## tetragonal Fe5K2Sn3 (I4/mmm)
PBE results
calculated k-mesh bandgap (can be wider than the actual bandgap, values under 0.1 eV given as 0): 0.00 eV